compound, symmetry, system, theory, result, measured
trigonal CaZn2S2Se, "P3m1, trigonal", -, DFT (PBEsol), calculated density 3.682 g/cm³; average distance from each atom to its closest neighbor 2.388 Å; unit-cell parameter a 4.004 Å; c-axis length 10.20 Å; average distance from the Ca site to its 4 nearest neighbors 2.664 Å, -
rhombohedral LiFeMn2O6, "R3, rhombohedral", -, DFT (PBEsol), calculated density 4.876 g/cm³; average distance from each atom to its closest neighbor 1.868 Å; unit-cell parameter a 4.845 Å; c-axis length 13.50 Å; average distance from the Li site to its 3 nearest neighbors 1.960 Å, -
tetragonal Ge2ZrSnO6, "P4/mmm, tetragonal", -, DFT (PBE), calculated density 5.464 g/cm³; average distance from each atom to its closest neighbor 2.207 Å; unit-cell parameter a 5.771 Å; c-axis length 4.117 Å; average distance from the Ge site to its 12 nearest neighbors 2.894 Å, -
cubic RuPb2TaO6, "Fm-3m, cubic", -, DFT (PBE), calculated density 10.02 g/cm³; average distance from each atom to its closest neighbor 2.174 Å; unit-cell parameter a 8.068 Å; average distance from the Ru site to its 6 nearest neighbors 2.033 Å, -
CdI2-type TiTe2, -, -, rev-vdW-DF2, calculated density 6.333 g/cm³; average distance from each atom to its closest neighbor 2.767 Å; unit-cell parameter a 3.751 Å; c-axis length 6.523 Å; average distance from the Ti site to its 6 nearest neighbors 2.767 Å, "density = 6.28 g/cm³, a = 3.764 Å (CdI2 type, X-ray diffraction)"
MgCu6Zn, P4/mmm, -, DFT (r2SCAN), calculated density 7.857 g/cm³; average distance from each atom to its closest neighbor 2.566 Å; unit-cell parameter a 3.711 Å; c-axis length 7.226 Å; average distance from the Cu site to its 12 nearest neighbors 2.602 Å, -
cubic YHg, "Pm-3m, cubic", -1% biaxial strain in the (001) plane, DFT (r2SCAN), calculated density 9.519 g/cm³; average distance from each atom to its closest neighbor 3.201 Å; minimum distance from Y to its nearest neighbors 3.201 Å; longest center-to-vertex distance in the Y coordination polyhedron 3.201 Å; lattice strain perpendicular to the (001) planes 1.198 %, -
orthorhombic ordered Zr0.25Hf0.75Si2, "C222, orthorhombic", -, DFT (PBEsol), calculated density 7.427 g/cm³; average distance from each atom to its closest neighbor 2.626 Å; unit-cell parameter a 5.022 Å; unit cell dimension b 8.868 Å; c-axis length 8.548 Å; Hf-site bond distance averaged over the first neighbor shell 2.905 Å, -